{"formula": "regular Si-O bond near the interface of amorphous SiO2 on β-Ga2O3(-201)", "case": "1.7 Å into the amorphous SiO2 from interface 1, total charge 0, reaction: Si-O + H2 → Si-H + H-O", "xc": "r2SCAN", "remark": "one path at one site in one model; the bonds that change differ from those named; an end point may not be fully relaxed; the reactants have a lower arrangement; not checked against measurements", "reaction energy (final less initial state) [eV]": -0.39}
{"formula": "unsaturated Si bond (backing atoms Ge, Ge, O) in the vicinity of the boundary between HfO2/SiO2 and Si0.75Ge0.25(001) constrained to the Si in-plane lattice parameter", "case": "0.4 Å into the Si0.75Ge0.25 from interface 4, the lower (001) face of Si0.75Ge0.25 against SiO2, total charge 0, reaction: Si-H + H2S → Si-SH + H2", "xc": "HISS", "remark": "one path at one site in one model; the products have a lower arrangement; not checked against measurements", "reaction energy (final less initial state) [eV]": 0.57}
{"formula": "Si dangling-bond defect of the Si_2O≡Si type near the interface of HfSiO4 on Si(001)", "case": "0.7 Å into the Si from interface 1, the upper (001) face of Si against HfSiO4, total charge 0, reaction: Si• + H2O → Si-OH + H", "xc": "r2SCAN", "remark": "one path at one site in one model; the start was held apart, and is no minimum; the released atom ends up bonded, not free; the path dips below its start; not checked against measurements", "reaction energy (final less initial state) [eV]": -0.81}
{"formula": "oxygen vacancy (V_O) close to the interface between amorphous HfO2 and amorphous SiO2 (model 2)", "case": "5.4 Å into the amorphous HfO2 from interface 1, total charge 0, reaction: among the atoms of the O vacancy + H2, a step that breaks Hf-H, Hf-H, Hf-H and Hf-O and forms Hf-H, Hf-H, Hf-O, Hf-H and Hf-O", "xc": "RPBE", "remark": "one path at one site in one model; not checked against measurements", "reaction energy (final less initial state) [eV]": 0.03}
{"formula": "missing O atom near the interface of a SiO2 film on Si(001)", "case": "0.0 Å into the Si from interface 1, total charge 0, reaction: among the atoms of Si-Si + HCl, a step that breaks Si-Si and Cl-H and forms Si-H, Si-H and Si-Cl", "xc": "r2SCAN+rVV10", "remark": "one path at one site in one model; not checked against measurements", "reaction energy (final less initial state) [eV]": 0.56}